DFT results

4H-silicon carbide in P6₃mc, B_{C}–Oᵢ center, 4H, q = +1, Cs symmetry by DFT (r2SCAN) => boron–oxygen bond distance in the defect center 1.382 Å, total magnetic moment (spin contribution) 0 μB